Computed values

We ran DFT-PBE on P substituting for Se in TaMoSe2Te2 in P-6m2 (12.5% P) (remark: doubtful) and found that its DOS within ~0.4 eV of E_F is 0.513 states/eV per atom.
We ran DFT-PBEsol on a neutral Se vacancy in Cd2SSe in R-3m (28-atom cell) and found that its DOS within ~0.4 eV of E_F is 0.126 states/eV per atom.
When tetragonal Co1 Fe5 Pd3 Rh1 in #99 is calculated with DFT-PBEsol, the DOS within ~0.4 eV of E_F is 0.988 states/eV per atom, the spin polarisation in the vicinity of the Fermi level is -45.89 % and the largest atomic spin magnetic moment is 3.008 μB.
We ran optB88-vdW on Se-site Sb in monoclinic Pt1 S1 Se1 in #10 (12.5% Sb) and found that its DOS within ~0.4 eV of E_F is 0.213 states/eV per atom.
When the neutral Bi vacancy in cubic Bi2 Pt3 S2 in #199 (28-atom cell) is calculated with DFT-r2SCAN, the DOS within ~0.4 eV of E_F is 0.253 states/eV per atom.
When Sb-site Sn in marcasite CrSb2 (1 in 16) is calculated with DFT-PBE (remark: not the ground state), the DOS within ~0.4 eV of E_F is 0.480 states/eV per atom, the spin polarisation in the vicinity of the Fermi level is -7.43 %, the total magnetic moment per cell is 23.46 μB and the largest atomic spin magnetic moment is 2.917 μB.
When Ga-site Zn in cubic Ga1 Ir1 Li2 in #216 (1 in 8) is calculated with DFT-r2SCAN, the DOS within ~0.4 eV of E_F is 0.267 states/eV per atom.
When a neutral O interstitial in hexagonal Mo1 Nb1 Se4 in #187 (24-atom cell) is calculated with PBE+D3(BJ), the DOS within ~0.4 eV of E_F is 0.252 states/eV per atom.
When monoclinic C6 Hf1 Mo3 Ta2 in #6 is calculated with LDA (VWN), the DOS within ~0.4 eV of E_F is 0.406 states/eV per atom.
When cubic Mn1 Se2 in #205 is calculated with DFT-PBEsol (remark: not the ground state), the DOS within ~0.4 eV of E_F is 0.735 states/eV per atom, the spin polarisation in the vicinity of the Fermi level is -86.81 % and the largest atomic spin magnetic moment is 1.113 μB. Measurements on Mn1 Se2 (cubic, Pa-3) find an ordered moment of 5 μB (for Mn, 4.2 K).
When a neutral Li interstitial in 1T-TiSe2 (27-atom cell) is calculated with DFT (LDA), the DOS within ~0.4 eV of E_F is 0.368 states/eV per atom.
We ran DFT-PBE on Rb substituting for K in K in Im-3m (1 in 32) and found that its DOS within ~0.4 eV of E_F is 0.797 states/eV per atom.
When tetrataenite (FeNi) is calculated with DFT-r2SCAN, the DOS within ~0.4 eV of E_F is 0.605 states/eV per atom, the spin polarisation in the vicinity of the Fermi level is -57.75 % and the largest atomic spin magnetic moment is 2.922 μB. In the lab, Fe0.5Ni0.5 (alloy, Fm-3m) shows an ordered moment of 2.54 μB (single crystal, for Fe, 300 K, disordered, neutron scattering).
When Au substituting for Pt in RuIrPtNiAl4 in Pmmm (1 in 4) is calculated with DFT-r2SCAN, the DOS within ~0.4 eV of E_F is 0.333 states/eV per atom.
When Zn substituting for Au (next to 4 Au, 4 Mo and 4 Pt) in Mo2Pt3Au3 in P4mm (16.7% Zn) is calculated with PBE+SOC, the DOS within ~0.4 eV of E_F is 1.422 states/eV per atom.
We ran DFT-r2SCAN on Ga-site Sn in trigonal Cu1 Ga1 Se2 in #156 (1 in 9) and found that its DOS within ~0.4 eV of E_F is 0.143 states/eV per atom.
We ran DFT-PBE on orthorhombic ordered Hf0.5ZrTi0.5N in #38 and found that its DOS within ~0.4 eV of E_F is 0.523 states/eV per atom.
We ran DFT (LDA) on S substituting for N (site 1 of 2) in Hf2CN in P2/m (1 in 6) and found that its DOS within ~0.4 eV of E_F is 0.252 states/eV per atom.
When N-site C (next to 1 Hf, 3 Ti and 2 Zr) in monoclinic Hf1 N6 Ti4 Zr1 in #12 (8.33% C) is calculated with DFT-PBEsol, the DOS within ~0.4 eV of E_F is 0.364 states/eV per atom.
When Fe-site Cr (site 2 of 3) in trigonal Co10 Fe3 Ni1 in #156 (16.7% Cr) is calculated with DFT-r2SCAN (remark: doubtful), the DOS within ~0.4 eV of E_F is 0.839 states/eV per atom, the spin polarisation in the vicinity of the Fermi level is -60.78 %, the total magnetic moment per cell is 47.54 μB and the largest atomic spin magnetic moment is 2.732 μB.
When O-site F (6-fold site) in tetragonal O6 Ru1 Sr2 Zr1 in #87 (16.7% F) is calculated with DFT-r2SCAN, the DOS within ~0.4 eV of E_F is 0.229 states/eV per atom, the spin polarisation in the vicinity of the Fermi level is -66.77 %, the total magnetic moment per cell is 1 μB and the largest atomic spin magnetic moment is 0.791 μB.
When Se-site Bi (next to 3 Ta) in trigonal Se2 Ta1 Te2 W1 in #156 (under +2% of biaxial strain in the (0001) plane, 1 in 8) is calculated with DFT (LDA), the DOS within ~0.4 eV of E_F is 0.428 states/eV per atom.
We ran AM05 on Si-site Sb in FeB-type TiSi (12.5% Sb) and found that its DOS within ~0.4 eV of E_F is 0.457 states/eV per atom.
When the neutral Hf vacancy in orthorhombic Hf1 N1 Zr1 in #31 (24-atom cell) is calculated with DFT-PBE, the DOS within ~0.4 eV of E_F is 0.576 states/eV per atom.
When C-site N (next to 6 Zr) in rhombohedral C5 Hf2 W1 Zr2 in #166 (20% N) is calculated with DFT-PBE, the DOS within ~0.4 eV of E_F is 0.258 states/eV per atom.
When O substituting for N in VWCN in R3m (14.3% O) is calculated with r2SCAN+rVV10, the DOS within ~0.4 eV of E_F is 0.478 states/eV per atom.
When Ni-site Pd (site 2 of 5) in monoclinic Ni5 Pt3 Si8 in #6 (20% Pd) is calculated with DFT-PBEsol, the DOS within ~0.4 eV of E_F is 0.299 states/eV per atom.
We ran DFT-r2SCAN on trigonal Al2 Ge2 La1 in #164 (under -1.5% of biaxial strain in the (0001) plane) and found that its DOS within ~0.4 eV of E_F is 0.331 states/eV per atom.
When orthorhombic Si4 Ta1 Ti3 in #47 is calculated with DFT-r2SCAN, the DOS within ~0.4 eV of E_F is 0.535 states/eV per atom.
When the neutral Br vacancy in tetragonal As1 Br1 Na1 Y1 in #123 (32-atom cell) is calculated with TPSS, the DOS within ~0.4 eV of E_F is 0.130 states/eV per atom.
We ran RPBE on the neutral Fe vacancy in cubic Al1 Fe3 H1 in #221 (40-atom cell) and found that its DOS within ~0.4 eV of E_F is 0.689 states/eV per atom, its spin polarisation in the vicinity of the Fermi level is -66.15 %, its total magnetic moment per cell is 46.58 μB and its largest atomic spin magnetic moment is 2.103 μB.
When orthorhombic Si8 Ta1 Ti1 Zr2 in #21 is calculated with RPBE, the DOS within ~0.4 eV of E_F is 0.259 states/eV per atom.